First-principles data

Q: What does r²SCAN give for neutral Vac_W (next to 1 Mo and 7 W) in W6Mo (C2/m) (28-atom cell, W-rich)?
A: The E_form is 3.63 eV.

Task: estimate the LDA result for neutral Vac_Ba (site 3 of 3) in 6H-Ba4Ta2O9 (P63/m) (30-atom cell, from the pure elements) (remark: doubtful: it includes the strain energy of another functional's geometry).
Answer: E_form 9.34 eV

Q: What does MACE-MPA-0 (machine-learned potential) give for neutral Al_As (site 6 of 6) in In2Ga3AlAs6 (P1) (24-atom cell, from the pure elements)?
A: The E_form is 1.99 eV.

Task: estimate the AM05 result for neutral Li_Co (site 1 of 2) in LiCo2 (P63/mmc) (36-atom cell, Li-rich) (remark: doubtful: it includes the strain energy of another functional's geometry).
Answer: E_form 0.85 eV

Task: estimate the MACE-MPA-0 (machine-learned potential) result for neutral Co_Ni (next to 4 Mn and 8 Ni) in MnFeCoNi5 (P4/mmm) (32-atom cell, from the pure elements).
Answer: E_form 0.42 eV

Task: estimate the PBEsol result for a neutral Nb vacancy (site 2 of 2) in NaLiNb2O6 (R3) (40-atom cell, from the pure elements).
Answer: E_form 16.27 eV

Task: estimate the PBE result for neutral Vac_Zn (site 2 of 4) in CdZn4S4Se (Imm2) (30-atom cell, from the pure elements).
Answer: E_form 4.02 eV

Q: What does PBEsol give for neutral Mo_Zr in Li2ZrMoO6 (R3) (40-atom cell, from the pure elements) (remark: doubtful: it includes the strain energy of another functional's geometry)?
A: The E_form is 4.68 eV.

Q: What does r²SCAN give for neutral Vac_Co (site 3 of 4) in Th2Co17 (R-3m) (38-atom cell, Co-rich)?
A: The E_form is 1.59 eV.

Task: estimate the PBEsol result for neutral Vac_Co in CoNiSi4 (Pmmn) (24-atom cell, from the pure elements).
Answer: E_form 3.04 eV

Task: estimate the SevenNet-l3i5 (machine-learned potential) result for a neutral Ni vacancy in KNi2In9 (P6/mmm) (24-atom cell, from the pure elements).
Answer: E_form 0.63 eV

Task: estimate the MACE-MPA-0+D3(BJ) (machine-learned potential) result for neutral Ti_Pt in half-Heusler TiPtSn (24-atom cell, from the pure elements).
Answer: E_form 3.93 eV